DFT results

DFT (r2SCAN) run on SnGeBi2Sb2Te8 (C2/m) (remark: doubtful: the cell and its end members may not have kept one structure) finished: enthalpy of mixing ΔH_mix from the C2/m end members GeBiSbTe4 and SnBiSbTe4 = 4.194 meV atom⁻¹